calcium cadmium chloride (CaCdCl4) in No. 12 / PBE+D3 / mean electron mass 0.47 m_e
BaSrCa2N2Cl2 in No. 160, superlattice with 1/1 periodicity / PBE+D3(BJ) / mean electron mass 0.86 m_e